| Crystal | Space group | Theory | Remark | Energy of mixing from MnAl3 and MnGa3 in the I4/mmm structure [meV/atom] |
|---|---|---|---|---|
| Mn2AlGa5 | C222 | BLYP | doubtful: it includes the strain energy of another functional's geometry | 0.432 |
| Mn2Al3Ga3 | C222 | BLYP | doubtful: it includes the strain energy of another functional's geometry | -9.564 |